DFT-HSE06 run on monoclinic hafnia, magnesium incorporated on the hafnium sublattice neighboring scandium incorporated on the hafnium sublattice, charge 0, spin 1/2, about C1 symmetry, nucleus: Mg with 7 O at 2.00 to 2.44 Å, part of the defect, 2.44 Å from the atom with the most spin finished: net unpaired spin inside the atomic Voronoi polyhedron = 0.002 electrons